[HSE06+D3] ZrOTe (P4/nmm), 2D sheet, 2-layer: electron affinity (EA) = 4.24 eV
[MVS] Pb3Sn2Se2Te3 (C2/m), (110) face, t_film = 8.3 Å: electron affinity (EA) = 3.65 eV